Pd4Cu5 (space group I4/mmm), (110) surface, 22.6 Å film
functional: PBEsol
surface energy: 1.83 J/m²

(10-11)-oriented Pt6Ga8Ge surface (space group R-3, no. 148), 11.8 Å thick
functional: BEEF-vdW
remark: doubtful: it includes the strain energy of another functional's geometry
surface energy: 1.10 J/m²

(110)-oriented Y5IrZn4 surface (space group P4/mmm, no. 123), 9.9 Å thick
functional: HSE12
remark: doubtful: it includes the strain energy of another functional's geometry
surface energy: 1.19 J/m²

(001)-oriented Ta2NbW3Mo6 surface (space group Immm, no. 71), 6.7 Å thick
functional: r2SCAN
surface energy: 3.27 J/m²